Calculated properties

Al2B4AsP3Sb2 (Cm) by PET-OMat-S (machine-learned potential) -> formation enthalpy 0.01 eV atom⁻¹
lithium barium scandium arsenide LiBaScAs2 (I-4m2), keeping the LiBaScP2 lattice by r2SCAN0 -> computed lowest direct band-gap energy E_dir 2.308 eV
titanium vanadium carbide TiVC (P4/nmm), keeping the TiVN lattice by PBEsol+DMFT -> computed band gap 0.00 eV
lanthanum selenide La2Se3 (R-3c) by B3PW91 -> computed band gap 3.58 eV [experiment: La2Se3 (I-43d): band gap = 2.3 eV]
half-Heusler NbRuSb (F-43m) by PBEsol -> cell volume per atom 19.2 A^3/atom
A15 Ta3Au by r²SCAN -> computed band gap 0.00 eV [experiment: band gap = 0 eV (A15, a metal, no gap)]
LaPt5Al2 (I4/mmm) by PBEsol -> mean density of states in a window of roughly ±0.2 eV centred on EF 0.277 states/eV per atom
AgAuSrSnCl6 (R3) by PBEsol -> orientationally averaged effective hole mass (harmonic average) 2.237 m_e, highest Gamma-point phonon wavenumber of the calculated cell 248.5 cm⁻¹
intermetallic CaScCu2Ga2 (P-3m1) by HISS -> mean density of states in a window of roughly ±0.2 eV centred on EF 0.296 states/eV per atom, Hill shear modulus 48.73 GPa, Hill-averaged Young's modulus 117.8 GPa, C11 180.3 GPa, C12 45.14 GPa, C13 19.69 GPa
magnesium titanium oxide Mg2TiO4 (Pbam) by r²SCAN -> formation enthalpy -3.10 eV atom⁻¹ [experiment: Mg2TiO4 (Fd-3m): formation enthalpy = -2164 kJ/mol, or -3.2046 eV/atom (298 K)]
strontium lanthanum tin oxide SrLa2SnO6 (R-3), -4.5% uniaxial deformation along [11-20], cell otherwise fixed by r²SCAN (remark: without LO-TO splitting) -> highest optical phonon frequency at Γ 671 cm⁻¹
MgCN2 (I-42d) by PET-OMat-S (machine-learned potential) -> cell volume per atom 14.3 A^3/atom
IrPdNi2Ge2 (P4mm) by r2SCAN+rVV10 -> cell volume per atom 13.1 A^3/atom
potassium gallium fluoride KGa2F7 (Cmmm), keeping the KSc2F7 lattice by r²SCAN (remark: without LO-TO splitting) -> highest optical phonon frequency at Γ 512 cm⁻¹
intermetallic Ti2NiAg (P4/mmm) by PBEsol -> cell volume per atom 14.6 A^3/atom
lanthanum cobalt nickel arsenide LaCoNiAs2 (I-4m2), -2% uniaxial deformation along [001] by rMS-RPBEl (remark: doubtful: it relaxed to a cell whose proportions differ from the given one's by over 8%) -> cell volume per atom 17.3 A^3/atom